Calculated properties

Task: estimate the PET-OMat-S (machine-learned potential) result for NaAuBaTeSe in P2, No. 3.
Answer: energy of formation -1.12 eV/atom

Task: estimate the BEEF-vdW result for ordered SrSe$_{0.4}$S$_{0.4}$Te$_{0.2}$ in Cm, No. 8.
Answer: energy of formation -2.10 eV/atom

Q: What does HSE06 give for LaPt2Al2 in I4/mmm (remark: doubtful: it includes the strain energy of another functional's geometry)?
A: The energy of formation is -1.25 eV/atom.

Task: estimate the optB88-vdW result for Sn$_{5}$GeSe$_{6}$ in C2/m, No. 12 (remark: doubtful: it includes the strain energy of another functional's geometry).
Answer: energy of formation -0.45 eV/atom